{"compound": "trigonal TaNBr", "space_group": "P-3m1", "system": "+1.5% biaxial strain parallel to (0001)", "method": "DFT (PBE)", "density of states within about 0.4 eV of the Fermi energy [states/eV per atom]": 0.529}
{"compound": "FeRuCo6Si8", "space_group": "R3", "method": "DFT (PBE)", "remark": "doubtful", "density of states within about 0.4 eV of the Fermi energy [states/eV per atom]": 0.528, "spin polarization near E_F [%]": -25.00}
{"compound": "monoclinic Ti3WGe3Si5", "space_group": "P2", "method": "DFT (PBE)", "density of states within about 0.4 eV of the Fermi energy [states/eV per atom]": 0.341}
{"compound": "Na2NiCl4", "space_group": "I41/amd", "system": "spins ferromagnetic", "method": "DFT (PBE)", "remark": "doubtful", "density of states within about 0.4 eV of the Fermi energy [states/eV per atom]": 0.504, "spin polarization near E_F [%]": -99.81}
{"compound": "trigonal GaVC2", "space_group": "P3m1", "system": "-1% biaxial strain parallel to (0001)", "method": "DFT (PBE)", "remark": "doubtful: the average over energy may be far from the value at the Fermi level itself, and can even change the other way", "density of states within about 0.4 eV of the Fermi energy [states/eV per atom]": 0.349}
{"compound": "orthorhombic Hf3TaSi8", "space_group": "C222", "system": "keeping the Ti3TaSi8 lattice", "method": "MS2", "density of states within about 0.4 eV of the Fermi energy [states/eV per atom]": 0.201}
{"compound": "monoclinic NbW3S7Se", "space_group": "Pm", "method": "DFT (r2SCAN)", "density of states within about 0.4 eV of the Fermi energy [states/eV per atom]": 0.220}
{"compound": "trigonal Zr2CN", "space_group": "P-3m1", "method": "DFT (PBE)", "density of states within about 0.4 eV of the Fermi energy [states/eV per atom]": 0.236, "relative energy vs. P3m1 ordering [meV/atom]": 16.64}
{"compound": "monoclinic indium", "space_group": "C2/m", "method": "DFT (r2SCAN)", "density of states within about 0.4 eV of the Fermi energy [states/eV per atom]": 0.468}
{"compound": "monoclinic ZrNbMoN3", "space_group": "P2_1/m", "method": "DFT (PBE)", "density of states within about 0.4 eV of the Fermi energy [states/eV per atom]": 0.210}
{"compound": "orthorhombic LiMg2O4", "space_group": "Imma", "method": "DFT (r2SCAN)", "density of states within about 0.4 eV of the Fermi energy [states/eV per atom]": 0.629}
{"compound": "Ni2HgSe3", "space_group": "P-3m1", "method": "optB86b-vdW", "density of states within about 0.4 eV of the Fermi energy [states/eV per atom]": 0.305}
{"compound": "monoclinic FeNbTe4", "space_group": "Pm", "system": "+3% biaxial strain parallel to (001), zero out-of-plane strain", "method": "rev-vdW-DF2", "density of states within about 0.4 eV of the Fermi energy [states/eV per atom]": 0.759, "half-trace of the in-plane stress tensor (compression negative) [GPa]": 3.357}
{"compound": "monoclinic NbTi3O8", "space_group": "P2/m", "system": "+1% biaxial strain parallel to (010)", "method": "DFT (PBE)", "remark": "doubtful", "density of states within about 0.4 eV of the Fermi energy [states/eV per atom]": 0.308}
{"compound": "hexagonal TiMoN2", "space_group": "P-6", "system": "+2% axial strain along [11-20] at fixed cross-section", "method": "DFT (PBE)", "remark": "doubtful", "density of states within about 0.4 eV of the Fermi energy [states/eV per atom]": 0.248}
{"compound": "monoclinic ordered W0.5Mo0.5N", "space_group": "Cc", "system": "-2% biaxial strain parallel to (001)", "method": "DFT (PBEsol)", "density of states within about 0.4 eV of the Fermi energy [states/eV per atom]": 0.421, "energy difference ΔE with respect to the unstrained lattice [meV/atom]": 16.98, "half-trace of the in-plane stress tensor (compression negative) [GPa]": -13.22}
{"compound": "hexagonal W5MoN6", "space_group": "P-6m2", "system": "at p = 5 GPa", "method": "DFT-LDA", "density of states within about 0.4 eV of the Fermi energy [states/eV per atom]": 0.488}
{"compound": "trigonal Ta2TiCo9", "space_group": "P-3m1", "method": "WC", "density of states within about 0.4 eV of the Fermi energy [states/eV per atom]": 1.197}
{"compound": "Ti2Co2GeSi", "space_group": "P-6", "system": "-1.5% uniaxial strain along [0001]", "method": "DFT (r2SCAN)", "density of states within about 0.4 eV of the Fermi energy [states/eV per atom]": 0.704, "energy difference ΔE with respect to the unstrained lattice [meV/atom]": 2.153, "σ (uniaxial, tension positive) [GPa]": -3.164}
{"compound": "Mg10TlGa", "space_group": "C2", "system": "-4.5% biaxial strain in the (001) plane, other dimensions held", "method": "DFT (PBE)", "density of states within about 0.4 eV of the Fermi energy [states/eV per atom]": 0.371, "energy difference ΔE with respect to the unstrained lattice [meV/atom]": 27.79, "half-trace of the in-plane stress tensor (compression negative) [GPa]": -4.848}
{"compound": "monoclinic AgS", "space_group": "C2/c", "method": "LAK", "density of states within about 0.4 eV of the Fermi energy [states/eV per atom]": 0.375}
{"compound": "Ta4HfNbC2N4", "space_group": "P3m1", "system": "on the lattice of Ta4NbVC2N4", "method": "DFT (PBE)", "density of states within about 0.4 eV of the Fermi energy [states/eV per atom]": 0.430}
{"compound": "rhombohedral ZrNbN2", "space_group": "R-3m", "method": "DFT (r2SCAN)", "density of states within about 0.4 eV of the Fermi energy [states/eV per atom]": 0.362}
{"compound": "cubic NbW", "space_group": "Pm-3m", "method": "DFT (PBE)", "density of states within about 0.4 eV of the Fermi energy [states/eV per atom]": 0.682, "relative energy vs. Cmmm ordering [meV/atom]": 7.743}